Calculated properties

Calculations on the Pt(111)/Pca2_1-Hf$_{0.5}$Zr$_{0.5}$O$_{2}$(111)/Pt(111) junction in short circuit (6 cation planes thick, ordered alloy, fcc Pt strained to fit the film, abrupt single-domain model, polarization counted from cubic fluorite, with 1/2 O removed and 1/2 N added for each outermost cation at its top interface, polarized away from the top interface, at the interface that the polarization points away from) with r2SCAN+rVV10 (remark: not checked against measurements) yield a N(film)–Pt(electrode) contacts per unit interface area of 13.3 per nm², a closest N(film)···Pt(electrode) contact of 2.01 Å, a mean separation of film N and electrode Pt atoms in contact across the interface of 2.05 Å, a Hf(film)–Pt(electrode) contacts per unit interface area of 11.0 per nm², a closest Hf(film)···Pt(electrode) contact of 2.82 Å and a mean separation of film Hf and electrode Pt atoms in contact across the interface of 3.24 Å.